Simulation summary

| Crystal | System | Functional | Remark | Result |
|---|---|---|---|---|
| amorphous HfO2 surface with F at an areal density of 6.7 atoms/nm² | surface O atom (bonded to 3 Hf, and to Ti of the adsorbate; 3.2 Å below the adsorbate-free surface's top heavy atom) beside intact adsorbed TiCl4, surface coverage 0.84 nm⁻² | r2SCAN on r2SCAN+rVV10 geometries | one small patch, and a learned potential made the glass; the surface is metastable, as it has a lower form; a bond of the surface opens | Bader effective charge of oxygen in the ground state -1.34 e; QTAIM charge of O in the presence of the core hole, including the hole's charge -0.84 e |
| hexagonal La2O3 with a bare (0001) surface | surface O atom (bonded to 4 La; 0.6 Å below the adsorbate-free surface's top heavy atom) beside intact adsorbed pyridine, surface coverage 0.83 nm⁻² | r2SCAN on r2SCAN+rVV10 geometries | - | Bader effective charge of oxygen in the ground state -1.36 e |
| monoclinic zirconia | Au at the Zr position (Au(Zr)), charge -3, atom: O with 2 Zr at 2.00 to 2.22 Å, 1 Au at 2.01 Å and 1 O at 2.45 Å, 2.0 Å from the defect | DFT (r2SCAN) | - | ground-state partial charge on oxygen from Bader analysis -1.14 e; shift in the QTAIM atomic charge of O from its value in the defect-free crystal 0.16 e |